r2SCAN predicts that HfInTi<sub>4</sub> (space group Cmmm) has a ⟨V<sub>Bader</sub>⟩(Hf) of 21.2 Å^3, a ⟨V<sub>Bader</sub>⟩(Ti) of 16.2 Å^3 and a ⟨V<sub>Bader</sub>⟩(In) of 26.9 Å^3. r²SCAN+rVV10 predicts that C8H9NS (space group P21/c) has a ⟨V<sub>Bader</sub>⟩(C) of 10.4 Å^3, a ⟨V<sub>Bader</sub>⟩(H) of 5.8 Å^3, a ⟨V<sub>Bader</sub>⟩(N) of 15.8 Å^3 and a ⟨V<sub>Bader</sub>⟩(S) of 31.6 Å^3. r²SCAN+rVV10 gives HSTa (space group P-3m1) a ⟨V<sub>Bader</sub>⟩(Ta) of 13.7 Å^3, a ⟨V<sub>Bader</sub>⟩(H) of 4.5 Å^3 and a ⟨V<sub>Bader</sub>⟩(S) of 22.3 Å^3. r2SCAN gives Cu<sub>3</sub>La<sub>4</sub>O<sub>4</sub>Se<sub>4</sub> (space group I-42m) a ⟨V<sub>Bader</sub>⟩(La) of 19.5 Å^3, a ⟨V<sub>Bader</sub>⟩(Cu) of 13.9 Å^3, a ⟨V<sub>Bader</sub>⟩(O) of 13.1 Å^3 and a ⟨V<sub>Bader</sub>⟩(Se) of 28.7 Å^3. r²SCAN+rVV10 gives H<sub>6</sub>MgO<sub>16</sub>S<sub>4</sub> (space group P2<sub>1</sub>/c) a ⟨V<sub>Bader</sub>⟩(Mg) of 4.6 Å^3, a ⟨V<sub>Bader</sub>⟩(H) of 1.3 Å^3, a ⟨V<sub>Bader</sub>⟩(S) of 3.5 Å^3 and a ⟨V<sub>Bader</sub>⟩(O) of 16.2 Å^3. r²SCAN+U predicts that K2Sr2PuO6 (space group C2/m) has a ⟨V<sub>Bader</sub>⟩(K) of 21.1 Å^3, a ⟨V<sub>Bader</sub>⟩(Sr) of 17.6 Å^3, a ⟨V<sub>Bader</sub>⟩(Pu) of 14.2 Å^3 and a ⟨V<sub>Bader</sub>⟩(O) of 17.9 Å^3. r2SCAN predicts that CrMn<sub>4</sub>S<sub>8</sub> (space group R-3m) has a ⟨V<sub>Bader</sub>⟩(Mn) of 9.6 Å^3, a ⟨V<sub>Bader</sub>⟩(Cr) of 9.9 Å^3 and a ⟨V<sub>Bader</sub>⟩(S) of 23.8 Å^3. r²SCAN+U+rVV10 predicts that Cl<sub>6</sub>Cs<sub>2</sub>Cu<sub>2</sub>K (space group C2/m) has a ⟨V<sub>Bader</sub>⟩(Cs) of 39.0 Å^3, a ⟨V<sub>Bader</sub>⟩(K) of 20.6 Å^3, a ⟨V<sub>Bader</sub>⟩(Cu) of 15.4 Å^3 and a ⟨V<sub>Bader</sub>⟩(Cl) of 34.2 Å^3.